Simulation summary

monoclinic zirconium(IV) oxide, complex formed by a substitutional tantalum impurity at the zirconium site and a substitutional chlorine impurity at the oxygen site, charge -1, spin 1/2, on the O site with 3 Zr at a mean 2.09 Å, about C1 symmetry, nucleus: Zr with 7 O at 2.07 to 2.30 Å, 3.39 Å from the atom with the most spin | PBEsol on HSE06 geometries (remark: not checked against measurements; this charge is never the stable one) | quadrupole interaction constant eQV_zz/h for zirconium-91 -23.1 MHz
HfZrO4 in Pc, La on Zr's site next to Ta on Hf's site, polar orthorhombic phase, Hf and Zr in alternate (001) planes, charge -1, spin 1/2, about C1 symmetry, nucleus: Zr with 7 O at 2.04 to 2.26 Å, 3.45 Å from the atom with the most spin | HSE06 (remark: not checked against measurements) | quadrupole interaction constant eQV_zz/h for zirconium-91 -13.1 MHz | η_EFG 0.76